DFT results

Task: estimate the DFT (PBEsol) result for the (100) surface of Ni2MnGa [I4/mmm] (3.7 Å film).
Answer: total magnetic moment per atom 1.12 μB/atom

Task: estimate the DFT (PBE) result for a (101) slab of tetragonal lanthanum cobalt arsenide (LaCo2As2) [No. 139] (11.4 Å thick film).
Answer: total magnetic moment per atom 0.18 μB/atom

In experiments on Co (Fm-3m), the saturation moment per atom is 1.8 μB (fcc).
Q: What does DFT (PBEsol) give for cubic Co [No. 225]?
A: The total magnetic moment per atom is 1.66 μB/atom.

Task: estimate the AM05 result for cubic cobalt germanide (CoGe) [No. 221].
Answer: total magnetic moment per atom 0.32 μB/atom

Task: estimate the revPBE result for A-type Ce2O3.
Answer: total magnetic moment per atom 0.40 μB/atom

Task: estimate the rVV10 result for a sheet of MnCrAl2O4Cl4 [Fmm2] (2 layers).
Answer: total magnetic moment per atom 0.58 μB/atom

Q: What does DFT-LDA give for α-MoCl3?
A: The total magnetic moment per atom is 0.11 μB/atom.

Q: What does DFT (PBE) give for a (110) slab of orthorhombic Fe-Co-Ni compound FeCoNi2 [No. 47] (8.0 Å thick film)?
A: The total magnetic moment per atom is 1.42 μB/atom.

Q: What does DFT (PBEsol) give for a (010) slab of monoclinic Co4SiGe [No. 11] (5.6 Å thick film)?
A: The total magnetic moment per atom is 0.66 μB/atom.

Q: What does RPBE give for orthorhombic manganese vanadium oxide (MnVO4) [No. 65]?
A: The total magnetic moment per atom is 0.66 μB/atom.

Task: estimate the HSE06 hybrid DFT result for orthorhombic potassium manganese zinc telluride (K4MnZnTe4) [No. 23].
Answer: total magnetic moment per atom 0.50 μB/atom

Task: estimate the DFT (PBE) result for a (100) slab of tetragonal calcium manganese silicide (CaMnSi) [No. 129] (9.7 Å thick film).
Answer: total magnetic moment per atom 0.74 μB/atom

Task: estimate the rVV10 result for a thin (11-20)-oriented layer of titanium oxide (TiO) (~8 Å thick, outermost Ti replaced by Co).
Answer: total magnetic moment per atom 0.22 μB/atom

Task: estimate the LAK result for tetragonal vanadium zirconium niobium oxide (VZr2NbO8) [No. 82].
Answer: total magnetic moment per atom 0.17 μB/atom

Q: What does DFT (PBEsol) give for a (111) slab of L12 MnNi3 [No. 221] (8.1 Å thick film)?
A: The total magnetic moment per atom is 1.26 μB/atom.

Task: estimate the DFT (PBEsol) result for the (110) surface of FeCoB [Fmmm] (5.3 Å film).
Answer: total magnetic moment per atom 1.07 μB/atom

Task: estimate the DFT-LDA result for monoclinic titanium chromium molybdenum nitride (Ti4CrMoN6) [No. 12].
Answer: total magnetic moment per atom 0.18 μB/atom

Q: What does vdW-DF2 give for Hf3Ti3Cr2N8 [Immm]?
A: The total magnetic moment per atom is 0.32 μB/atom.

Q: What does HSE06 hybrid DFT give for a (11-20) slab of trigonal silver chromium telluride (AgCrTe2) [No. 164] (8.3 Å thick film)?
A: The total magnetic moment per atom is 0.75 μB/atom.

Q: What does PBE+U give for a (100) slab of orthorhombic cadmium manganese telluride (CdMnTe2) [No. 31] (4.6 Å thick film) (remark: not the ground state)?
A: The total magnetic moment per atom is 1.25 μB/atom.

Task: estimate the PBE+D3(BJ) result for a 2D form of orthorhombic neodymium lanthanum telluride (NdLaTe6) [No. 38] (2 monolayers).
Answer: total magnetic moment per atom 0.37 μB/atom

Q: What does DFT (PBE) give for a (11-20) slab of hexagonal lanthanum scandium iron oxide (La2ScFeO6) [No. 187] (3.8 Å thick film) (remark: not the ground state)?
A: The total magnetic moment per atom is 0.30 μB/atom.

Q: What does DFT-LDA give for a (100) slab of orthorhombic manganese iron germanide (Mn2FeGe) [No. 40] (4.2 Å thick film)?
A: The total magnetic moment per atom is 2.26 μB/atom.

Q: What does WC give for the (111) surface of L12 PtNi3 [Pm-3m] (6.3 Å film)?
A: The total magnetic moment per atom is 0.68 μB/atom.

Q: What does DFT-LDA give for orthorhombic vanadium manganese boride (VMnB) [No. 69]?
A: The total magnetic moment per atom is 0.15 μB/atom.

Q: What does DFT (PBE) give for tetragonal Pt-Co-Cu-Ni compound Pt2Co2Cu11Ni [No. 139]?
A: The total magnetic moment per atom is 0.24 μB/atom.

Q: What does DFT (PBE) give for a (010) slab of orthorhombic ruthenium manganese oxide (RuMnO4) [No. 65] (12.8 Å thick film) (remark: doubtful: the run may have ended in a false, metastable or unconverged electronic or spin state)?
A: The total magnetic moment per atom is 0.47 μB/atom.

Q: What does RPBE give for cubic GeFe2O4 [No. 227]?
A: The total magnetic moment per atom is 1.14 μB/atom.

Task: estimate the DFT (PBEsol) result for a (110) slab of tetragonal Co-Ni compound Co3Ni [No. 123] (5.2 Å thick film).
Answer: total magnetic moment per atom 1.47 μB/atom

Task: estimate the DFT (PBEsol) result for a (10-10) slab of rhombohedral Co-Ni compound CoNi [No. 166] (4.9 Å thick film).
Answer: total magnetic moment per atom 1.22 μB/atom

Q: What does DFT (PBEsol) give for a (11-20) slab of hexagonal cobalt germanide (Co3Ge2) [No. 187] (7.8 Å thick film)?
A: The total magnetic moment per atom is 0.44 μB/atom.

Task: estimate the LDA (VWN) result for orthorhombic Co-Ag compound Co3Ag [No. 59].
Answer: total magnetic moment per atom 1.24 μB/atom